HSE gives boron at an interstitial site (B(i)) in baddeleyite-type hafnium(IV) oxide a distance from the B atom to its nearest neighbour, O (charge -3) of 1.41 Å.
DD-RSH-CAM gives substitutional boron on the tin site (BSn) in ordered inverse spinel dizinc stannate [P4122, #91] a distance from the B atom to its nearest neighbour, O (charge +3) of 1.36 Å, a displacement of the B atom from the lattice site (charge +3) of 1.26 Å, a distance from the B atom to its nearest neighbour, O (charge +2) of 1.45 Å, a displacement of the B atom from the lattice site (charge +2) of 0.74 Å, a distance from the B atom to its nearest neighbour, O (charge 0) of 1.37 Å and a displacement of the B atom from the lattice site (charge 0) of 1.10 Å.